Calculated properties

Task: estimate the vdW-DF3-opt2 result for the (11-20) surface plane of HfCu2 (P6/mmm) (10.6 Å thick film).
Answer: N(E) within ~0.2 eV of EF 0.807 states/eV per atom

Task: estimate the HSEsol result for the (110) surface of LaNiCu2 (P-1) (12.1 Å film).
Answer: N(E) within ~0.2 eV of EF 0.370 states/eV per atom

Q: What does PBEsol give for the (110) surface plane of Cr3Rh7 (C2/m) (14.4 Å thick film) (remark: not the ground state)?
A: The N(E) within ~0.2 eV of EF is 1.161 states/eV per atom, the spin polarization ratio near the Fermi energy is 31.28 % and the maximum site-projected spin moment is 2.642 μB.

Task: estimate the BEEF-vdW result for RuCo4Ni2 (I4mm).
Answer: N(E) within ~0.2 eV of EF 1.243 states/eV per atom, spin polarization ratio near the Fermi energy -52.36 % and maximum site-projected spin moment 1.699 μB

Q: What does r2SCAN+SOC give for the (100) surface plane of CaGa3Al (I4mm) (13.0 Å thick film)?
A: The N(E) within ~0.2 eV of EF is 0.281 states/eV per atom.

Q: What does HSEsol give for a (100) film of YTe2 (about 11 Å thick, with Se for the outermost Te) (remark: doubtful)?
A: The N(E) within ~0.2 eV of EF is 0.288 states/eV per atom.

Task: estimate the HSE06 result for a (110) surface slab of ZnAl3 (approx. thickness: 8 Å, orientation: {100} (parent cubic basis)).
Answer: N(E) within ~0.2 eV of EF 0.366 states/eV per atom

Task: estimate the PBEsol result for the (100) surface plane of Mg6AuGa (I4/mmm) (7.4 Å thick film).
Answer: N(E) within ~0.2 eV of EF 0.384 states/eV per atom